DFT results

Calculations on the (112) surface plane of ZrCuGe<sub>2</sub> (P4/nmm) with r2SCAN (remark: on (112), nearest to Cu and Zr) yield a NH<sub>3</sub> dissociation barrier relative to the adsorbed molecule at the r2SCAN level of 0.97 eV, a NH<sub>3</sub> dissociation TS energy (r2SCAN) of -0.33 eV and an E<sub>ads</sub>(dissociated NH<sub>3</sub>, adjacent fragments, r2SCAN) of -1.41 eV.